Computed values

Crystal, Symmetry, Theory, Result
Co-Ni-Cu compound CoNiCu, "P4/nmm, tetragonal", r2SCAN meta-GGA, resistivity times mean free path along worst axis 9.43 ×10⁻¹⁶ Ω m²; spin polarisation of current 53 %
SrAg4As2, P42/mnm, r2SCAN meta-GGA, resistivity times mean free path along worst axis 66.3 ×10⁻¹⁶ Ω m²
Sc6WTe2 (scandium tungsten telluride), "P-62m, hexagonal", r2SCAN meta-GGA, resistivity times mean free path along worst axis 32.0 ×10⁻¹⁶ Ω m²
Y2Cu4Ga3Ge (yttrium copper gallium germanide), "P-4m2, tetragonal", r2SCAN meta-GGA, resistivity times mean free path along worst axis 16.7 ×10⁻¹⁶ Ω m²